First-principles data

r2SCAN meta-GGA gives VNiB₂ [Pnma, orthorhombic] an absorption of a small sphere in water (400 to 700 nm) of 14 μm²/μm³ and an absorption of a small sphere in water (700 to 1350 nm) of 4.4 μm²/μm³.

r2SCAN meta-GGA predicts that Ti₂IrZn [P4/mmm, tetragonal] has an absorption of a small sphere in water (400 to 700 nm) of 15 μm²/μm³ and an absorption of a small sphere in water (700 to 1350 nm) of 4.0 μm²/μm³.